rhombohedral SrMo$_2$N$_3$(10$\bar{1}$4) surface (R3m) / r2SCAN+rVV10 / surface energy 1.25 J/m2